Calculated properties

Within PBE+U, Ce<sub>3</sub>ZrO<sub>8</sub> (space group P4/mmm, no. 123) (P-4m2 starting geometry) is found to have an energy relative to the P4/mmm structure of 0.00 meV/atom.
Hf<sub>3</sub>Co<sub>4</sub>Ni<sub>2</sub>Si<sub>6</sub> (space group Fmmm, no. 69) was studied in GGA-PBE (remark: doubtful: it includes the strain energy of another functional's geometry), where its energy relative to the F222 order equals -9.003 meV/atom.
Within GFN1-xTB (tight binding), hcp Pd (space group P63/mmc) (-2% biaxial strain in the (10-10) plane) is found to have a lowest optical phonon at the zone centre (negative if imaginary) of 54.88 cm⁻¹.
AgNiCu<sub>2</sub> (space group P4mm, no. 99) (at the lattice parameters of CoNiCu<sub>2</sub>) was studied in GGA-PBE (remark: doubtful), where its density of states within about 0.2 eV of the Fermi level equals 0.448 states/eV per atom.
TaHf<sub>2</sub>WO<sub>8</sub> (space group Cmm2, no. 35) was studied in SevenNet-l3i5 (machine-learned potential), where its bulk modulus equals 211 GPa.
Cu3Au-type Pt<sub>3</sub>Sn was studied in GGA-PBE, where its lattice constant a equals 4.060 Å, its density equals 17.46 g/cm³ and its mean distance to the nearest neighbour equals 2.871 Å. Experiment gives it a = 4.01 Å (L1_2, 298 K).
R-Nb2O5 (space group C2/m) was studied in r²SCAN (remark: doubtful: it includes the strain energy of another functional's geometry), where its energy relative to the C2/c structure equals 5.08 meV/atom.
K<sub>2</sub>LiAs (space group P6<sub>3</sub>/mmc, no. 194) was studied in GGA-PBEsol, where its energy of formation equals -0.42 eV per atom.
TiIr<sub>3</sub>O<sub>8</sub> (space group Cmmm, no. 65) (+2% strain along the [001] axis, no transverse cell relaxation) was studied in RPBE, where its density of states within about 0.4 eV of the Fermi level equals 0.421 states/eV per atom.
Within GGA-PBE, GeSiO<sub>4</sub> (space group I-4, no. 82) (-0.75% equibiaxial strain in (110)) is found to have a lattice constant c of 7.462 Å, a density of 2.898 g/cm³, a mean distance to the nearest neighbour of 1.668 Å, a shortest distance from Ge to its first shell of neighbours of 1.770 Å, a longest distance from Ge to its first shell of neighbours of 1.771 Å and a strain normal to the (110) plane of 0.447 %.
YHfC<sub>4</sub> (space group Pmmm, no. 47) (+1% equibiaxial strain in (001)) was studied in GGA-PBEsol, where its longest distance from Y to its first shell of neighbours equals 2.927 Å and its strain normal to the (001) plane equals -0.265 %.
Within DFT-LDA, Sr<sub>2</sub>CaTi<sub>3</sub>O<sub>9</sub> (space group P4/mmm, no. 123) (at 4.5 GPa) is found to have a mean electron mass of 0.51 electron masses.
In<sub>2</sub>Ga<sub>2</sub>Se<sub>3</sub>Te (space group P3m1, no. 156) (+0.5% equibiaxial strain in (0001)) was studied in PBE+D3(BJ), where its lattice constant a equals 3.985 Å, its lattice constant c equals 16.55 Å, its density equals 5.351 g/cm³, its mean distance to the nearest neighbour equals 2.609 Å, its shortest distance from Te to its first shell of neighbours equals 2.795 Å and its longest distance from Te to its first shell of neighbours equals 2.795 Å.
Within r²SCAN, EuPtBi (space group P-6m2, no. 187) (at 2 GPa) (remark: doubtful: the cell isn't fully relaxed) is found to have a net moment of 2.28 μB per atom.
Ga<sub>2</sub>Al<sub>2</sub>N<sub>3</sub>As (space group Pm, no. 6) (-2% uniaxial deformation along [100]) was studied in PET-OMAD-S (machine-learned potential), where its energy relative to the unstrained cell equals 3.437 meV/atom and its uniaxial stress, positive in tension equals -4.148 GPa.
Within PET-OMAD-S (machine-learned potential), SeSnO4 (space group Cmmm) is found to have a shear modulus (Hill average) of 51.38 GPa, a Young's modulus (Hill average) of 140.2 GPa, a Poisson's ratio (Hill average) of 0.365, a longitudinal speed of sound in a polycrystal of 6.304 km/s, a transverse speed of sound in a polycrystal of 2.910 km/s and an elastic Debye temperature of 427.1 K.